Crystal & Symmetry & Theory & Result & experiment \\
\hline
Pd2B & I4/mcm & DFT (PBE) & theoretical density 10.34 g cm⁻³; energy above the convex hull of competing phases 189 meV per atom; cohesive energy 4.64 eV/atom; electronic DOS g(EF) 0.40 per eV per atom & Pd2B (anti-CaCl2 type, Pnnm): density 9.93 g/cm³ (calculated from lattice constants, X-ray) \\
Tl2SiSe3 & P-1, #2 & r2SCAN+rVV10 & cell volume per atom 28.5 Å³ per atom & - \\